Calculated properties

compound  symmetry  system  theory  total magnetic moment per atom [Bohr magnetons per atom]
CrO2S3Sb2  I4/mmm, tetragonal  collinear AFM, moments changing sign from one (110) plane to the next  DFT-PBEsol  0.00
CoNi12Sn3  P4/mmm, tetragonal  -  vdW-DF2  0.27
MnFe3  R-3m  -  DFT-PBEsol  1.76
FeIrNbNi  Pmmm, orthorhombic  -1.5% (001) biaxial strain  SCAN+rVV10  0.42